First-principles data

We ran DFT (r2SCAN) on an O atom (bonded to 1 In, 2 Ga and 1 Zn; 2.85 Å from the defect) at interstitial H (charge -1; as H on metal; nearest metals Zn at 1.6 Å, Zn at 1.7 Å, Ga at 2.5 Å, Ga at 2.8 Å and In at 3.5 Å) in InGaZnO$_4$ in the amorphous phase (remark: such values missed their lab check; a learned potential made the glass; usually not the lowest form at this charge; includes a lasting rearrangement of the glass) and found that its quadrupole coupling C_Q of ¹⁷O is -3.04 MHz and its field-gradient asymmetry η is 0.57.

When a surface O atom (bonded to H, and to C of the adsorbate; accepting an H bond from O, donating an H bond to O; 1.3 Å above the adsorbate-free surface's top heavy atom) beside reacted butanal (turned into C4H9O2 (with OH from the slab, on Si)) on α-cristobalite SiO2(101) with 4.9 single silanols per nm² (coverage 0.61 per nm²) is calculated with r2SCAN ΔSCF on r2SCAN+rVV10 geometries (remark: its lab check passed, but had no case like this; other products may be lower), the core-level O 1s binding energy (from the vacuum level of the adsorbate-free surface, calibrated to one measured line) is 538.49 eV, the core-level O 1s binding-energy shift (relative to the substrate's own line) is 0.52 eV, the initial-state part of the O 1s shift (relative to the substrate's own line) is 0.15 eV and the final-state (screening) part of the O 1s shift (relative to the substrate's own line) is 0.37 eV.